First-principles data

| crystal | space group | case | functional | remark | result |
|---|---|---|---|---|---|
| (001)Si/SiO₂ structure (model no. 3) | - | Si atom (bonded to 3 O at 1.63 to 1.64 Å and 1 Si at 2.32 Å; bonded to the added O; 0.3 Å into the Si from the interface) at a regular Si-Si bond with added O (charge 0; 1.5 Å into the Si from the interface) in a stack | HSE06 ΔSCF | atoms' shifts narrowly missed their lab check; one small model of the interface; the frozen core made Si's shifts 12% too large in test molecules | Si 2p CLS vs. the average BE inside defect-free Si 2.65 eV |
| Pca2₁ ZrO₂ with Sr on 3.12% and Nb on 6.25% of the cation sites | - | σ = 0, Zr₂₉Nb₂SrO₆₄ SQS (one configuration), lowest path found for P reversal of 32 f.u., no constraint on the path | HSE06 on r2SCAN+rVV10 geometries | - | calculated electronic band gap (at the transition state) 4.84 eV |
| interstitial H in amorphous In2O3 (in cells of 150 atoms) | - | 150-atom supercell, sample 4 | r2SCAN | a learned potential made the glass; the activation energy is too high, to judge by measurements on In-Ga-Zn oxides | macroscopic migration barrier, highest saddle on the easiest long-range path minus deepest-site energy, q = +1 1.28 eV |
| titanium(IV) carbide | Fm3̄m, #225 | Ga diffusing by the vacancy mechanism, substituting for C, as a complex with a vacant C site | RPBE on r2SCAN geometries | not checked against measurements | solute–vacancy binding enthalpy at 0 K (positive when the pair is bound) 0.08 eV |
| monoclinic hafnium(IV) oxide | P2₁/c, #14 | Ca–C complex (Ca_{Hf}–C_{O}), charge -1, spin 1/2, on the O site with 3 Hf at a mean 2.08 Å, about C1 symmetry, nucleus: O with 1 C at 1.47 Å and 3 Hf at 2.19 to 2.23 Å, 1.47 Å from the atom with the most spin | HSE06 | - | principal component of A(¹⁷O) with the smallest absolute value 0.20 MHz; principal component of A(¹⁷O) with the second-largest magnitude 2.09 MHz; oxygen-17 hyperfine interaction tensor eigenvalue farthest from zero -32.6 MHz; core-polarization contribution to the ¹⁷O isotropic hyperfine coupling constant 7.84 MHz |
| HfZrO4 | Pc | C on O's site next to W on Hf's site, an ordered alloy, in its lowest form at each charge | DD-r2SCAN | not checked against measurements | defect relaxation volume in charge state -1 at EF = E_VBM 4.1 Å3; relaxation volume at charge -1, Fermi level at the bottom of the conduction band 1.9 Å3 |
| surface dissociation step Hf(NH₃)Br* + * → Hf(NH₂)Br* + H* on Hf/N-terminated HfN(100) | - | - | harmonic transition-state theory on r2SCAN+rVV10//rev-vdW-DF2 | the same calculation in rev-vdW-DF2 missed its lab check on barriers; the barrier may be too low, as DFT didn't follow the whole path | log10 of the rate constant of the forward reaction in s⁻¹ at 200 °C 9.5; log10 of the rate constant of the forward reaction in s⁻¹ at 300 °C 10.0; log10 of the rate constant of the forward reaction in s⁻¹ at 400 °C 10.3; log10 of the reverse rate constant in s⁻¹ at 300 °C, per site at unit coverages -7.3 |
| Ta in place of Ni at the Σ = 9 (221) symmetric tilt grain boundary (tilt axis [11̄0]) in CsCl-type NiAl | - | one segregated atom for every 0.74 nm² of boundary | r2SCAN | not checked against measurements; may depend strongly on the coverage; the cut leaves faces that lie above the crystal's plain ones | ΔW_sep per solute atom (Rice-Wang), solute at the most stable site of either fracture surface, negative for embrittlement -0.80 eV; areal change in separation energy caused by the solute, for the most favorable site on either fracture surface -0.17 J m-2; fracture-surface segregation energy, lowest over the sites of both surfaces, relative to substitutional solute in bulk NiAl (negative = attractive) -2.24 eV |